Calculated properties

Q: What does r2SCAN+rVV10 give for the YSb (100)/PbS (100) interface (remark: this method failed a lab check: work of separation)?
A: The work of separation is 1.16 J/m².

Q: What does r2SCAN+rVV10 give for P212121 Ag2SiO3(011) on P42/mnm CoF2(100), fit 2?
A: The work of separation is 0.916 J/m², the shortest film–substrate distance is 1.99 Å and the interface dipole Δ is -0.536 eV.

Q: What does r2SCAN+rVV10 with HSE06 band edges give for the CaF2 (111)/MgAl2Se4 (0001) heterointerface, lattice match 2?
A: The VBM of CaF2 relative to MgAl2Se4 is -4.12 eV and the CBM of CaF2 relative to MgAl2Se4 is 3.41 eV.

Q: What does r2SCAN with HSE06 band edges give for the Ir–GaSb (001) interface (remark: this method failed a lab check: a barrier's change between two contacts on one III–V crystal; this method failed a lab check: a barrier's change between two nitrides or other such compounds on Si or Ge)?
A: The Schottky barrier height for electrons is 0.577 eV and the Schottky barrier height for holes is -0.0394 eV.